crystal, symmetry, method, result
VMg₃O₄, P2₁/m, DFT (r2SCAN), ρ_calc 4.13 g cm⁻³; ΔE vs. competing phases 11 meV/atom; cohesion energy 5.43 eV/atom
příbramite (CuSbSe₂), Pnma, r2SCAN+rVV10, decomposition energy for Se(s) loss 0.49 eV per Se atom; relative mass loss Δm/m0 for the first Se removal step 46.0 %
Ni2TiRuO6, R3, DFT (r2SCAN), ΔHf -1.78 eV/atom
wülfingite (ZnO₂H₂), -, G0W0 with spin-orbit coupling, calculated Eg 6.16 eV
KLu2AuO4, P-3m1, r2SCAN+rVV10, ρ_calc 8.88 g cm⁻³; ΔE vs. competing phases 58 meV/atom; cohesion energy 5.92 eV/atom
Co₄Nb₃Si₄, Immm, DFT-PBE, bulk elastic modulus 214 GPa
BeU₄Si₃, Cmc2₁, DFT (r2SCAN), maximum local moment m_max 0.92 μB; magnetization 0.00 T; abs((N_↑ − N_↓)/(N_↑ + N_↓)) at EF 0.0 %
Ta₂SrCs₂O₇, I4/mmm, r2SCAN+rVV10, ΔHf -3.02 eV/atom